Compound; Space group; System; Theory; Remark; Result; observed
AgCu2Al; Cmmm; -; WC; -; "DOS near E_F (about ±0.2 eV) 0.288 states/eV per atom; Fermi-surface average of v_F 9.759 10⁵ m/s"; -
Cu2TeSe; P-6m2; -1% (0001) biaxial strain; revPBE; -; V/N 20.0 Å3/atom; -
vacancy-ordered double perovskite Cs2SnBr6; -; -; DFT-r2SCAN; -; V/N 36.8 Å3/atom; -
Ag3In; P-3m1; under biaxial strain of +2.4% in the (0001) plane, other dimensions fixed; PET-OMat-S (machine-learned potential); -; "strain energy per atom 10.69 meV atom⁻¹; ⟨σ_∥⟩ (tension positive) 3.316 GPa"; -
spiroffite (Mn2Te3O8); -; -; PBE+U; -; E_f -1.74 eV/atom; -
Ba3TaTi2O9; P4/mmm; -; SevenNet-l3i5 (machine-learned potential); -; "stiffness matrix element C44 89.86 GPa; ν_VRH 0.244; polycrystalline longitudinal sound velocity 6.089 km/s; v_t (polycrystal) 3.543 km/s; θ_D from elastic constants 490.3 K"; -
LaTaO2Se2; R-3m; -; DFT-PBEsol; -; V/N 18.3 Å3/atom; -
AuInSn; Cm; +3% (001) biaxial strain; DFT (LDA); -; "DOS near E_F (about ±0.2 eV) 0.337 states/eV per atom; strain energy per atom 11.88 meV atom⁻¹; ⟨σ_∥⟩ (tension positive) 2.929 GPa"; -
Ba2FeVO6; Pmm2; under biaxial strain of -4.5% in the (100) plane, other dimensions fixed; DFT-PBE; -; calculated E_g 0.00 eV; -
Hf2Zr3N5; I4/mmm; -; MACE-MPA-0 (machine-learned potential); without LO-TO splitting; highest optical phonon frequency at Γ 456 cm⁻¹; -
trigonal Te; -; -; PET-MAD-S 1.6+D3(BJ) (machine-learned potential); -; "stiffness matrix element C44 27.71 GPa; ν_VRH 0.310"; C44 31.4 GPa (trigonal, single crystal), Poisson's ratio 0.33 (hexagonal)
Y2AgO4; I4/mmm; -; DFT-PBEsol; -; "density ρ 6.369 g cm⁻³; mean nearest-neighbour distance 2.155 Å; a 3.996 Å; lattice parameter c 11.42 Å; avg. NN distance at the Ag site (4 neighbors) 1.998 Å"; -
GeBi4Te7; P-3m1; under 2 GPa; rVV10; -; lowest q = 0 optical phonon frequency ν_opt (minus sign if imaginary) 19.77 cm⁻¹; -
B2 HfRu; -; -; PW91; -; bulk modulus 199 GPa; -
cubic K2SnBr6; -; under biaxial strain of +1.6% in the (001) plane, other dimensions fixed; DFT-PBEsol; -; calculated E_g 1.11 eV; -
In3GaSe2S2; P3m1; at 1.5 GPa; PET-MAD-S 1.6+D3(BJ) (machine-learned potential); without LO-TO splitting; highest optical phonon frequency at Γ 304 cm⁻¹; -